perovskite-structured KNbO$_{3}$, (110) film, ε$_{∥}$ = -2% (biaxial), Amm2 (C₂ᵥ¹⁴) / r²SCAN+rVV10 (remark: not checked against measurements) / effective coordination number (ECN) of niobium: 5.5 / maximum atomic displacement of Nb relative to its ideal position: 0.18 angstrom / maximum atomic displacement of O relative to its ideal position: 0.02 angstrom